Computed values

CaMoO3 (P-1, triclinic)
functional: r2SCAN+U
elastic constant (C24): 0.9 GPa
elastic constant (C25): -3.4 GPa
elastic constant (C26): -15.4 GPa
elastic constant (C34): -4.9 GPa
elastic constant (C35): 8.4 GPa
elastic constant (C36): 5.2 GPa

SSe3TaTl3 (R3m, rhombohedral)
functional: r2SCAN+rVV10
elastic constant (C11): 37.5 GPa
elastic constant (C12): 19.4 GPa
elastic constant (C13): 21.1 GPa
elastic constant (C33): 38.4 GPa
elastic constant (C44): 12.6 GPa
elastic constant (C14): -7.6 GPa

Ti3CrAl2 (Cmmm)
functional: r2SCAN
elastic constant (C11): 257 GPa
elastic constant (C12): 48.2 GPa
elastic constant (C13): 113 GPa
elastic constant (C22): 265 GPa
elastic constant (C23): 112 GPa
elastic constant (C33): 184 GPa

C11H15N3O5 (P-1, triclinic)
functional: r2SCAN+rVV10
elastic constant (C45): 0.0 GPa
elastic constant (C46): 0.0 GPa
elastic constant (C56): -0.7 GPa

AsF6Tl (R-3, rhombohedral)
functional: r2SCAN
elastic constant (C15): -0.7 GPa

F6In2Sr (C2/c, monoclinic)
functional: r2SCAN
remark: elastically unstable
elastic constant (C46): -0.2 GPa

Mn2Al4Si5O18 (Cccm)
functional: r2SCAN+U
elastic constant (C11): 217 GPa
elastic constant (C12): 113 GPa
elastic constant (C13): 101 GPa
elastic constant (C22): 225 GPa
elastic constant (C23): 94.6 GPa
elastic constant (C33): 170 GPa

LaYIn2Se4 (P2/m)
functional: r2SCAN+rVV10
elastic constant (C11): 72.2 GPa
elastic constant (C12): 21.1 GPa
elastic constant (C13): 27.9 GPa
elastic constant (C22): 70.6 GPa
elastic constant (C23): 27.4 GPa
elastic constant (C33): 67.2 GPa

La6SnS5 (C2/m)
functional: r2SCAN+rVV10
elastic constant (C46): 26.9 GPa

Ga4Pd4Pt5 (I4/m, tetragonal)
functional: r2SCAN
elastic constant (C11): 246 GPa
elastic constant (C12): 176 GPa
elastic constant (C13): 164 GPa
elastic constant (C33): 260 GPa
elastic constant (C44): 51.9 GPa
elastic constant (C66): 51.3 GPa

Ruddlesden-Popper Sr2ZrO4 (I4/mmm)
functional: r2SCAN
elastic constant (C11): 262 GPa
elastic constant (C12): 48.7 GPa
elastic constant (C13): 74.5 GPa
elastic constant (C33): 240 GPa
elastic constant (C44): 63.4 GPa
elastic constant (C66): 57.1 GPa

low-temperature Al11Mn4
functional: r2SCAN
elastic constant (C44): 73.0 GPa
elastic constant (C55): 81.4 GPa
elastic constant (C66): 71.7 GPa
elastic constant (C14): 2.3 GPa
elastic constant (C15): -7.7 GPa
elastic constant (C16): -13.3 GPa

V6W5Al (Immm)
functional: r2SCAN
elastic constant (C44): 75.1 GPa
elastic constant (C55): 107 GPa
elastic constant (C66): 71.8 GPa

PTe3Zr3 (P21/m, monoclinic)
functional: r2SCAN+rVV10
elastic constant (C11): 121 GPa
elastic constant (C12): 52.7 GPa
elastic constant (C13): 19.8 GPa
elastic constant (C22): 121 GPa
elastic constant (C23): 13.1 GPa
elastic constant (C33): 143 GPa

GeMn4S8 (R-3m, rhombohedral)
functional: r2SCAN
elastic constant (C11): 115 GPa
elastic constant (C12): 31.3 GPa
elastic constant (C13): 21.4 GPa
elastic constant (C33): 63.0 GPa
elastic constant (C44): 30.9 GPa
elastic constant (C14): -2.6 GPa

DyAuPb (F-43m)
functional: r2SCAN
elastic constant (C11): 127 GPa
elastic constant (C12): 59.9 GPa
elastic constant (C44): 44.6 GPa